DFT results

With PBE, we obtain for PbZnS2 (R-3m) a lowest optical-branch frequency at the BZ center (negative for an imaginary mode) of -52.71 1/cm.

Calculations on Na2ZnVO4 (P-6m2) with PW91 yield a total magnetic moment per atom of 0.0 μB per atom.